crystal; symmetry; system; functional; work function [eV]
tetragonal Zr4CN(310) surface; I4_1md; top layer 2 Zr, then 2 Zr and CN; r²SCAN; 3.65
trigonal Al2Ti6N(0001) surface; P-3m1; top layer Ti3Al, then N; r²SCAN; 4.27
tetragonal Rh5TiMg2B2(110) surface; P4/mbm; top layer half a plane of Rh, then B; r²SCAN; 4.34
orthorhombic Mo3WV4(011) surface; Pmmm; top layer VW, then VMo; r²SCAN; 3.96
monoclinic Ga4Ca(110) surface; C2/m; top layer half a plane of Ca, then Ga; r²SCAN; 3.30
ZrAgAl; P-6m2; (10-10) surface, ending in half a plane of Ag over Zr; r²SCAN; 4.37
orthorhombic V3SiC(001) surface; Pnma; top layer Si, then V; r²SCAN; 4.49
hexagonal MoFeN2(10-10) surface; P6_3/mmc; top layer N, then FeMo; r²SCAN; 4.87
orthorhombic Ni3La3Si7(001) surface; Amm2; top layer La, then Si and Si; r²SCAN; 2.32
tetragonal Au3CuSc2(100) surface; P4mm; top layer ScCuAu, then ScAu2; r²SCAN; 3.73
tetragonal pentatungsten trisilicide (W5Si3); I4/mcm; (100) face, top layer W, then Si; r²SCAN; 4.30
beta-AuTi3(110) surface; Pm-3n; top layer half a plane of Au, then Ti; r²SCAN; 3.94